Calculated properties

bare (001) surface of monoclinic HfO$_2$, surface Hf atom (bonded to 4 O, and to F of the adsorbate; 0.8 Å below the adsorbate-free surface's top heavy atom) beside reacted HF (split into F (on Hf) and H (on O)), adsorbed at a surface density of 0.95 × 10¹⁴ per cm²
functional: r²SCAN on r²SCAN+rVV10 geometries
remark: the surface is metastable, as it has a lower form; other products may be lower
Hf Bader charge (ground state): 2.58 e
Bader charge on Hf in the core-hole state, including the charge of the hole: 2.75 e